* amorphous SiO2 with 4.1 OH/nm², band of the Hf-N stretch of N bonded to two C and Hf (mixed with the rock of CH3 bonded to N; symmetric N-C stretch of CH3 bonded to N; the higher in wavenumber of 2 such; one mode per cell) at the reacting site before the step O-H* + O-Hf(C5H5)(NMe2)2* → (O)2Hf(C5H5)(NMe2)* + HNMe2 (earlier: HfCp(NMe2)3 binds at O-H and loses NMe2 as HNMe2), 1.5 nm² cell: rev-vdW-DF2 (remark: such values missed their lab check in r2SCAN+rVV10; one small patch, and a learned potential made the glass) ω_harm 534 cm^-1